DFT-r2SCAN run on rhombohedral palladium telluride (Pd₃Te₂) (R32, No. 155), (0001) slab, d_slab = 5.3 Å finished: average nearest-neighbor distance ⟨dNN⟩ = 2.674 Å, z_max − z_min of the slab's atomic positions = 2.899 Å, closest atom–atom distance = 2.673 Å
DFT-PBEsol run on orthorhombic MnCo intermetallic (Pmma, No. 51), (100) slab, d_slab = 5.8 Å (remark: doubtful) finished: average nearest-neighbor distance ⟨dNN⟩ = 2.375 Å, z_max − z_min of the slab's atomic positions = 3.878 Å, closest atom–atom distance = 2.360 Å
DFT-PBEsol run on monoclinic Fe₂YLaCGe₂ (Cm, No. 8), (010) slab, d_slab = 4.0 Å finished: average nearest-neighbor distance ⟨dNN⟩ = 2.121 Å, z_max − z_min of the slab's atomic positions = 2.991 Å, closest atom–atom distance = 1.732 Å
DFT-HSE06 run on orthorhombic ScTaCo₂Bi₂ intermetallic (Pmn2₁, No. 31), (100) slab, d_slab = 8.6 Å finished: average nearest-neighbor distance ⟨dNN⟩ = 2.479 Å, z_max − z_min of the slab's atomic positions = 7.051 Å, closest atom–atom distance = 2.331 Å
DFT-r2SCAN run on monoclinic calcium tin selenide (CaSn₂Se₃) (C2/m, No. 12), (010) slab, d_slab = 19.0 Å finished: average nearest-neighbor distance ⟨dNN⟩ = 2.916 Å, z_max − z_min of the slab's atomic positions = 16.77 Å, closest atom–atom distance = 2.815 Å
DFT-r2SCAN run on tetragonal strontium ruthenium germanide (SrRu₂Ge₂) (I4/mmm, No. 139), (101) slab, d_slab = 11.9 Å finished: average nearest-neighbor distance ⟨dNN⟩ = 2.548 Å, z_max − z_min of the slab's atomic positions = 10.82 Å, closest atom–atom distance = 2.326 Å
DFT-PBEsol run on iron tin germanide (Fe₃SnGe), slab model of the (101̄1) surface, roughly 8 angstroms thick, using the ordered phase's crystallographic axes, outermost iron atoms replaced by cobalt finished: average nearest-neighbor distance ⟨dNN⟩ = 2.446 Å, thickness excluding van der Waals radii = 7.464 Å, distance from a substituent to the closest unsubstituted atom of the slab = 2.346 Å
DFT-PBEsol run on trigonal WCrCN (P3m1, No. 156), (112̄0) slab, d_slab = 5.6 Å finished: average nearest-neighbor distance ⟨dNN⟩ = 1.963 Å, z_max − z_min of the slab's atomic positions = 4.060 Å, closest atom–atom distance = 1.889 Å
DFT-r2SCAN run on rhombohedral Ge₉C (R3m, No. 160), (112̄0) slab, d_slab = 3.9 Å finished: average nearest-neighbor distance ⟨dNN⟩ = 2.258 Å, z_max − z_min of the slab's atomic positions = 2.819 Å, closest atom–atom distance = 1.899 Å
DFT-r2SCAN run on Co2AgAl (P3m1), (11-20) surface, 6.7 Å film finished: average nearest-neighbor distance ⟨dNN⟩ = 2.440 Å, z_max − z_min of the slab's atomic positions = 5.845 Å, closest atom–atom distance = 2.293 Å
DFT-PBEsol run on monoclinic copper indium antimonide (Cu₂In₂Sb) (C2/m, No. 12), (100) slab, d_slab = 8.6 Å finished: average nearest-neighbor distance ⟨dNN⟩ = 2.643 Å, z_max − z_min of the slab's atomic positions = 7.067 Å, closest atom–atom distance = 2.461 Å
DFT-r2SCAN run on orthorhombic ScPd intermetallic (Cmcm, No. 63), (001) slab, d_slab = 8.9 Å finished: average nearest-neighbor distance ⟨dNN⟩ = 2.690 Å, z_max − z_min of the slab's atomic positions = 6.531 Å, closest atom–atom distance = 2.677 Å
DFT-r2SCAN run on CaNiSi3 (I4mm), (100) surface, 4.0 Å film finished: average nearest-neighbor distance ⟨dNN⟩ = 2.441 Å, z_max − z_min of the slab's atomic positions = 2.224 Å, closest atom–atom distance = 2.266 Å
DFT-PBEsol run on monoclinic cobalt titanium sulfide (CoTi₂S₄) (C2/m, No. 12), (100) slab, d_slab = 16.4 Å finished: average nearest-neighbor distance ⟨dNN⟩ = 2.273 Å, z_max − z_min of the slab's atomic positions = 15.59 Å, closest atom–atom distance = 2.204 Å
DFT-PBEsol run on CdHfF6, (001) film, about 8 Å thick, with Cl for the outermost F finished: average nearest-neighbor distance ⟨dNN⟩ = 2.085 Å, thickness excluding van der Waals radii = 9.331 Å, distance from a substituent to the closest unsubstituted atom of the slab = 2.345 Å
DFT-PBEsol run on rhombohedral niobium vanadium carbide (NbV₂C₂) (R3̄m, No. 166), (112̄0) slab, d_slab = 6.0 Å finished: average nearest-neighbor distance ⟨dNN⟩ = 1.975 Å, z_max − z_min of the slab's atomic positions = 4.527 Å, closest atom–atom distance = 1.880 Å
DFT-r2SCAN run on Nb2VSe4 (C2/m), (010) surface, 3.4 Å film (remark: not the ground state) finished: average nearest-neighbor distance ⟨dNN⟩ = 2.515 Å, z_max − z_min of the slab's atomic positions = 2.566 Å, closest atom–atom distance = 2.510 Å
DFT-HSE06 run on rhombohedral cadmium sulfide (CdS) (R3m, No. 160), (112̄0) slab, d_slab = 8.2 Å finished: average nearest-neighbor distance ⟨dNN⟩ = 2.479 Å, z_max − z_min of the slab's atomic positions = 6.566 Å, closest atom–atom distance = 2.449 Å
DFT-PBEsol run on orthorhombic barium silver telluride (BaAg₂Te₂) (Pnma, No. 62), (010) slab, d_slab = 6.9 Å finished: average nearest-neighbor distance ⟨dNN⟩ = 2.833 Å, z_max − z_min of the slab's atomic positions = 5.396 Å, closest atom–atom distance = 2.689 Å
DFT-r2SCAN run on HgBi2 (P-3m1), (10-10) surface, 7.8 Å film finished: average nearest-neighbor distance ⟨dNN⟩ = 2.952 Å, z_max − z_min of the slab's atomic positions = 5.922 Å, closest atom–atom distance = 2.930 Å
DFT-r2SCAN run on orthorhombic Ti₃MoPt intermetallic (Cmcm, No. 63), (001) slab, d_slab = 8.8 Å finished: average nearest-neighbor distance ⟨dNN⟩ = 2.597 Å, z_max − z_min of the slab's atomic positions = 6.570 Å, closest atom–atom distance = 2.566 Å
DFT-r2SCAN run on MgInVCl6 (P312), (11-20) surface, 9.5 Å film finished: average nearest-neighbor distance ⟨dNN⟩ = 2.402 Å, z_max − z_min of the slab's atomic positions = 9.450 Å, closest atom–atom distance = 2.227 Å
DFT-r2SCAN run on tetragonal MgPd₅Ag₄ intermetallic (P4/mmm, No. 123), (110) slab, d_slab = 6.7 Å (remark: doubtful: the cells may differ in a second way, such as a distortion that only some of them made, so their differences needn't come from the stated change) finished: average nearest-neighbor distance ⟨dNN⟩ = 2.699 Å, z_max − z_min of the slab's atomic positions = 4.658 Å, closest atom–atom distance = 2.582 Å
DFT-r2SCAN run on LaIr2PdAl4 (R-3m), (10-10) surface, 6.1 Å film finished: average nearest-neighbor distance ⟨dNN⟩ = 2.515 Å, z_max − z_min of the slab's atomic positions = 7.322 Å, closest atom–atom distance = 2.400 Å
DFT-r2SCAN run on rhombohedral Ti₃Rh₄Au intermetallic (R3̄m, No. 166), (101̄0) slab, d_slab = 6.3 Å finished: average nearest-neighbor distance ⟨dNN⟩ = 2.487 Å, z_max − z_min of the slab's atomic positions = 5.357 Å, closest atom–atom distance = 2.293 Å
DFT-HSE06 run on hexagonal cesium rubidium yttrium selenide (CsRbY₂Se₄) (P6̄m2, No. 187), (112̄0) slab, d_slab = 8.4 Å finished: average nearest-neighbor distance ⟨dNN⟩ = 2.921 Å, z_max − z_min of the slab's atomic positions = 7.565 Å, closest atom–atom distance = 2.706 Å
DFT-r2SCAN run on monoclinic yttrium scandium hafnium nitride (YSc₂Hf₃N₆) (C2/m, No. 12), (010) slab, d_slab = 9.6 Å finished: average nearest-neighbor distance ⟨dNN⟩ = 2.172 Å, z_max − z_min of the slab's atomic positions = 7.946 Å, closest atom–atom distance = 2.102 Å
r2SCAN+D3(BJ) run on RhSbS3 (P21/m), sheet, 2 layers finished: average nearest-neighbor distance ⟨dNN⟩ = 2.427 Å, thickness excluding van der Waals radii = 15.04 Å, average layer-to-layer distance = 8.943 Å
DFT-r2SCAN run on monoclinic cobalt rhodium arsenide (CoRhAs₂) (P2₁/m, No. 11), (010) slab, d_slab = 5.3 Å finished: average nearest-neighbor distance ⟨dNN⟩ = 2.285 Å, z_max − z_min of the slab's atomic positions = 3.662 Å, closest atom–atom distance = 2.221 Å
DFT-PBEsol run on güggenite (Cu₂MgO₃), (010) slab, d_slab = 18.7 Å finished: average nearest-neighbor distance ⟨dNN⟩ = 1.952 Å, z_max − z_min of the slab's atomic positions = 16.83 Å, closest atom–atom distance = 1.895 Å
HSE06+D3 run on Hf2ZrS4Te2 (C2/m), sheet, 2 layers finished: average nearest-neighbor distance ⟨dNN⟩ = 2.604 Å, thickness excluding van der Waals radii = 10.15 Å, average layer-to-layer distance = 6.511 Å
DFT-r2SCAN run on orthorhombic Ca₂Pd₂Ag intermetallic (Immm, No. 71), (100) slab, d_slab = 6.7 Å finished: average nearest-neighbor distance ⟨dNN⟩ = 2.757 Å, z_max − z_min of the slab's atomic positions = 4.436 Å, closest atom–atom distance = 2.644 Å